Simulation summary

Within r2SCAN+U and HSE06, praseodymium copper iron oxide (PrCu3Fe4O12) (space group #204) is found to have a highest polar longitudinal frequency of 645 cm-1. ThNBr (space group P4/nmm) was studied in r2SCAN and r2SCAN+rVV10, where its highest polar longitudinal frequency equals 630 cm-1. Within r2SCAN and r2SCAN+rVV10, Re2O13S2 (space group #32) is found to have a highest polar longitudinal frequency of 1405 cm-1. HfOS (hafnium oxysulfide) (space group #198) was studied in r2SCAN meta-GGA, where its highest polar longitudinal frequency equals 633 cm-1. Ag2PbO2 (silver plumbite) (space group #15) was studied in r2SCAN meta-GGA, where its highest polar longitudinal frequency equals 534 cm-1. Ga2MgSiN4 (space group #121) was studied in r2SCAN meta-GGA, where its highest polar longitudinal frequency equals 923 cm-1. Within r2SCAN meta-GGA, magnesium indium niobium oxide (Mg2InNbO6) (space group #146) is found to have a highest polar longitudinal frequency of 771 cm-1. Within r2SCAN and r2SCAN+rVV10, Ga2Se3 (gallium sesquiselenide) (space group #12) is found to have a highest polar longitudinal frequency of 304 cm-1.